{"compound": "TiZrSnS6", "space_group": "Cm", "method": "MACE-MPA-0+D3(BJ) (machine-learned potential)", "lowest optical phonon at the zone centre (negative if imaginary) [cm⁻¹]": -32.39}
{"compound": "SrCa3S4", "space_group": "P4/mmm, no. 123", "system": "-1.5% [110] uniaxial strain", "method": "PET-OMat-S (machine-learned potential)", "lowest optical phonon at the zone centre (negative if imaginary) [cm⁻¹]": 73.49}